Calculated properties

Formula  Case  Method  Remark  Result
disordered RuO2 layer on Ru(0001), with 3.8 OH per nm² (a model of ruthenium's native oxide)  reaction RuCpEt(CO)2 → C9H9O2Ru* + H* (by C-H scission; RuCpEt(CO)2 = dicarbonyl(cyclopentadienyl)(ethyl)ruthenium), 1.57 nm² cell  RPBE//r²SCAN+rVV10  not checked against measurements; its electronic state is in doubt; one patch of a glass that a learned potential made  energy of the adsorbed products relative to the separated reactants 0.03 eV
F/TiN(111) (1 ML, adsorbed at the next-layer N sites)  reaction F* + MoOCl4 → Cl* + MoOFCl3, 0.93 nm² cell  r²SCAN+rVV10  this method missed its lab check on barriers; a lower path may exist; a structure isn't fully relaxed; its electronic state is in doubt; other bonds change too; the path was followed in a higher electronic state; the saddle may be that of another motion  transition-state energy referenced to the reactants at infinite separation -0.94 eV; largest on-path barrier, referenced to a local minimum along the path 0.66 eV
amorphous WO₃ with 4.1 OH per nm² (a model of tungsten's native oxide) on which MoO₂Br₂ has reacted with a surface O-H* to give O-MoO₂Br* and HBr  reaction MoO2Br* + H2 → MoHOBr(OH)*, 1.46 nm² cell  optB88-vdW//r²SCAN+rVV10  not checked against measurements; one patch of a glass that a learned potential made  activation barrier from the adsorbed state 1.56 eV; transition-state energy referenced to the reactants at infinite separation 1.41 eV; energy of the adsorbed products relative to the separated reactants 0.32 eV
bare Ru(0001)  reaction C3H8ClSi* → CH2* + C2H6ClSi* at a full inhibitor layer of chlorotrimethylsilane (bound by SiMe3Cl → SiC3H8Cl* + ½ H2; 2.5 per nm²), 1.57 nm² cell  r²SCAN+rVV10  some of the layer's molecules broke further as it was packed  dTS(Si–C) of the bond cleaved in the reaction 1.91 Å; lower bound on the saddle-point imaginary frequency 92 cm^-1; zero-point energy (ZPE) correction to the activation barrier -0.02 eV
amorphous SiO2 with 4.1 OH per nm²  reaction O-H* + Mn(iPr-amd)2 → O-Mn(iPr-amd)* + HiPr-amd (Mn(iPr-amd)2 = bis(N,N'-diisopropylacetamidinato)manganese) at a full inhibitor layer of (dimethylamino)trimethylsilane (bound by SiMe3(NMe2) + H* → SiC3H9* + C2H7N; 2.8 per nm²), less one molecule per cell,, 1.45 nm² cell, gas at 10 Pa  transition-state theory on ωB97M-V//r²SCAN+rVV10  not checked against measurements; crowded by its periodic images; one patch of a glass that a learned potential made; the slab has a lower form; with estimated vibrations  activation energy for reaction out of the adsorbed state from the Arrhenius equation at 250 °C 0.43 eV; log10 of the first-order rate constant for reaction of the adsorbed species, in s⁻¹, at 250 °C 6.1
H-covered Si₀.₅Ge₀.₅(100)-(2×1) in which both atoms of every dimer carry one H each  reaction Ge-H* + Ru(EtCp)2 → Ge-Ru(EtCp)* + EtCpH (Ru(EtCp)2 = bis(ethylcyclopentadienyl)ruthenium), 1.22 nm² cell, gas at 10 Pa  transition-state theory on HSE06-D3(BJ)//r²SCAN+rVV10  not checked against measurements; one random arrangement of the alloy  Ea,des of the gaseous product at 250 °C (Arrhenius) 1.31 eV; log10 of the desorption rate constant of the gaseous product in s⁻¹ at 250 °C 7.0
GaN(0001) with 3/4 ML OH and 1/4 ML H₂O on the top-layer Ga atoms  tricarbonyl(trimethylenemethane)ruthenium adsorbed, 1.05 nm² cell  r²SCAN+rVV10  the polar slab has an unscreened field; the slab has a lower form  adsorption-induced dipole moment per cell, positive if its positive end points away from the surface 0.11 e Å; zero-point energy correction to the adsorption energy 0.02 eV; ΔS_ads (harmonic, 250 °C, 1 bar) -173 J/(mol K)
β-Si3N4(0001) with 6.0 OH and 6.0 NH per nm², carrying the product of O-H* + Ru(dmpd)2 → O-Ru(dmpd)* + Hdmpd  H2 adsorbed, 1.50 nm² cell  rev-vdW-DF2//r²SCAN+rVV10  not checked against measurements; the precursor's own reaction is doubtful; the slab has a lower form  molecular adsorption energy (negative if bound) -0.20 eV